Calculated properties

## ordered Ba₂AuAs₀.₅P₀.₅ (space group P2/m, no. 10)
LDA results
computed band gap: 0.5 eV

## Mn5Ga2Si (space group I4/mmm)
r²SCAN results
computed band gap: 0.0 eV